First-principles data

Compound & Symmetry & System & Theory & V/N [Å³/atom] \\
\hline
Hf$_{2}$Al & I4/mmm, No. 139 & - & DFT (PBEsol) & 19.7 \\
ZrTeHI & R3m, No. 160 & - & PET-OMat-S+D3(BJ) (machine-learned potential) & 22.1 \\
Ta$_{7}$V & R$\bar{3}$m, No. 166 & - & MS-B86bl & 17.3 \\
HfS$_{2}$I$_{2}$ & P$\bar{1}$, No. 2 & - & PET-MAD-S 1.6+D3(BJ) (machine-learned potential) & 30.3 \\
Cu$_{2}$ZnGeSTe$_{3}$ & Cm, No. 8 & +1.2% biaxial strain in the (001) plane & DFT (PBEsol) & 24.5 \\
ordered LaPd$_{2}$Ga$_{0.5}$Al$_{1.5}$ & P$\bar{4}$m2, No. 115 & -2.4% uniaxial strain along [001] & DFT (r2SCAN) & 19.6 \\
Ag$_{4}$Co & Ibam, No. 72 & - & EAM (force field) & 16.6 \\
AlBN$_{2}$ & P3m1, No. 156 & +0.75% biaxial strain in the (0001) plane & DFT (PBEsol) & 8.3 \\